compound; space group; case; method; remark; result
beta-Y₂Si₂O₇; C2/m, no. 12; substitutional indium impurity at the yttrium site (In_{Y}), 1 out of 8; HSE06@PBE; -; "calculated widest band gap in the vicinity of the Fermi level 5.899 eV; calculated E_gap (HOMO-LUMO) 5.899 eV"
β-Zr₂N₂S; -; neutral sulfur vacancy (V_{S}), 40-atom supercell, referenced to the pure elements; PBE; doubtful: it includes the strain energy of another functional's geometry; defect formation energy 3.63 eV
TiNiGe₂; Pmn2₁, no. 31; -; PBEsol; -; volume 14.3 A^3/atom
ZrTiO₄; I4̄m2, no. 119; neutral titanium-on-zirconium antisite defect (Ti_{Zr}), 30-atom supercell, referenced to the pure elements; MACE-MPA-0 (machine-learned potential); -; defect formation energy 0.83 eV